Calculated properties

| Compound | Case | Theory | Remark | Result |
|---|---|---|---|---|
| CH3C adsorbed on Ir(100) | A = 1.19 nm² | r2SCAN+rVV10//rev-vdW-DF2 | - | average formation energy per adsorbed species at 0.8 per square nanometre, relative to CH4 and H2 in the gas phase 0.63 eV; average formation energy per adsorbed species at 3.4 per square nanometre, relative to CH4 and H2 in the gas phase 0.63 eV; average formation energy per adsorbed species at 5.0 per square nanometre, relative to CH4 and H2 in the gas phase 0.75 eV; average formation energy per adsorbed species at 6.7 per square nanometre, relative to CH4 and H2 in the gas phase 0.82 eV; average formation energy per adsorbed species at 7.6 per square nanometre, relative to CH4 and H2 in the gas phase 0.97 eV; average formation energy per adsorbed species at 8.4 per square nanometre, relative to CH4 and H2 in the gas phase 1.12 eV |
| CH3O/Ni2Al3(10-11) adlayer system with Al termination | A = 1.21 nm² | r2SCAN+rVV10//rev-vdW-DF2 | not checked against measurements; the surface itself rearranges | E_f/adsorbate (mean) at 8.3 per nm², gas references CH4, H2O and H2 -0.38 eV; E_f/adsorbate (mean) at 9.1 per nm², gas references CH4, H2O and H2 -0.33 eV; E_f/adsorbate (mean) at 10.8 per nm², gas references CH4, H2O and H2 -0.16 eV |
| an adlayer of Cp on Al-terminated NiAl(100) | 1.49 nm² cell | rev-vdW-DF2 | not checked against measurements | average formation energy per adsorbed species at 0.7 per square nanometre, relative to CH4 and H2 in the gas phase 3.71 eV; average formation energy per adsorbed species at 1.3 per square nanometre, relative to CH4 and H2 in the gas phase 3.77 eV; average formation energy per adsorbed species at 2.0 per square nanometre, relative to CH4 and H2 in the gas phase 3.81 eV; average formation energy per adsorbed species at 2.7 per square nanometre, relative to CH4 and H2 in the gas phase 3.83 eV; average formation energy per adsorbed species at 3.3 per square nanometre, relative to CH4 and H2 in the gas phase 4.24 eV; average formation energy per adsorbed species at 4.0 per square nanometre, relative to CH4 and H2 in the gas phase 4.57 eV |
| an adlayer of atomic O on Al/Cu-terminated θ-CuAl2(101) | 1.41 nm² cell | rev-vdW-DF2 | not checked against measurements; the surface itself rearranges; may be far too high, as forms that rebuild the surface were set aside; the thin slab's top layer has slid | ΔEf per adsorbate at 13.5 nm^-2 vs. O2(g), mean -4.30 eV |